DFT results

Within MVS, BaCdMgTe3 (#63) is found to have an electron effective mass m* of 0.44 mₑ. MgTiN2 (#59) was studied in TASK (remark: doubtful), where its electron effective mass m* equals 0.45 mₑ. CsScTe2 (#160) was studied in DFT (r2SCAN), where its electron effective mass m* equals 0.67 mₑ. Within TPSS, Al5P4Sb (#82) (remark: doubtful) is found to have an electron effective mass m* of 0.32 mₑ. Na4CdN2 (#166) was studied in DFT (r2SCAN), where its electron effective mass m* equals 0.22 mₑ. Rb2AsPSe6 (#44) was studied in hybrid DFT (HSE06), where its electron effective mass m* equals 0.49 mₑ. Within HLE17, Al3As2Sb (#31) is found to have an electron effective mass m* of 0.12 mₑ. Within DFT (PBEsol), Mg3ZnHg2O6 (Pm) (remark: doubtful) is found to have an electron effective mass m* of 0.35 mₑ. Within DFT (r2SCAN), Ru4As6BiP (Cm) is found to have an electron effective mass m* of 0.78 mₑ. Within hybrid DFT (HSE06), Cd2Mg2STe3 (#156) is found to have an electron effective mass m* of 0.18 mₑ. BiSbO4 (Cm) was studied in DFT (r2SCAN), where its electron effective mass m* equals 1.27 mₑ. WMo2S4Te2 (#8) was studied in AK13 (remark: doubtful), where its electron effective mass m* equals 0.91 mₑ.